HCl adsorbate on a clean bixbyite In2O3(111) slab (adsorbed as the whole molecule, 0.56 per square nanometre) was studied in r²SCAN+rVV10 (remark: at best metastable, as a reacted form is lower in r2SCAN+rVV10), where its shortest non-bonded adsorbate Cl to surface In distance equals 3.18 Å and its largest change in Cl-H bond length on adsorption equals 0.007 Å.